Computed values

r2SCAN-D4//ωB97X-D3(BJ) predicts that the removal of one chlorine atom from an isolated MoOCl(OH) molecule to leave MoO(OH) (remark: not checked against measurements) has a dissociation energy at 0 K of 4.36 eV. ωB97M-V//ωB97X-D3(BJ) gives the removal of one fluorine atom from an isolated IF₆ molecule to leave IF₅ (remark: not checked against measurements) a dissociation energy at 0 K of 1.04 eV. ωB97M-V//ωB97X-D3(BJ) predicts that BN → N + B (gas phase) (parent molecule: boron mononitride) (remark: not checked against measurements) has a dissociation energy at 0 K of 4.56 eV. B2GP-PLYP-D3(BJ)//ωB97X-D3(BJ) predicts that the gas-phase dissociation Mg(NMe2)(OH) → Mg(NMe2) + OH (remark: not checked against measurements) has a dissociation energy at 0 K of 4.63 eV. r2SCAN-D4//ωB97X-D3(BJ) predicts that the gas-phase dissociation Co(OMe)2 → Co(OMe) + OCH3 (remark: not checked against measurements; a ground state's spin is unsure) has a dissociation energy at 0 K of 3.85 eV. CCSD(T)//ωB97X-D3(BJ) predicts that the gas-phase dissociation SnHEt2 → SnEt2 + H (remark: not checked against measurements) has a dissociation energy at 0 K of 1.97 eV. PBE0-D3(BJ)//ωB97X-D3(BJ) predicts that the gas-phase dissociation (CH2SiH2)3 → C3H11Si3 (SMILES [CH]1[SiH2]C[SiH2]C[SiH2]1) + H (parent molecule: 1,3,5-trisilacyclohexane) (remark: not checked against measurements) has a dissociation energy at 0 K of 4.06 eV. ωB97M-V//ωB97X-D3(BJ) gives the gas-phase dissociation Hf(tBu)(OMe)3 → Hf(OMe)3 + tBu (remark: not checked against measurements) a dissociation energy at 0 K of 2.94 eV. B2GP-PLYP-D3(BJ)//ωB97X-D3(BJ) predicts that the gas-phase dissociation SiF2(OMe) → SiF(OMe) + F (remark: not checked against measurements) has a dissociation energy at 0 K of 4.49 eV. B2GP-PLYP-D3(BJ)//ωB97X-D3(BJ) gives the gas-phase dissociation PPhCl2 → PCl2 + Ph (remark: not checked against measurements) a dissociation energy at 0 K of 3.45 eV. r2SCAN-D4//ωB97X-D3(BJ) gives the removal of one oxygen atom from an isolated TaO₂Cl molecule to leave TaOCl (remark: not checked against measurements; a ground state's spin is unsure; lacks the spin-orbit correction) a dissociation energy at 0 K of 7.09 eV. CCSD(T)//ωB97X-D3(BJ) predicts that the gas-phase dissociation Sn(NMe2) → Sn + NMe2 (remark: not checked against measurements; an atom's spin-orbit lowering may be too small) has a dissociation energy at 0 K of 2.58 eV.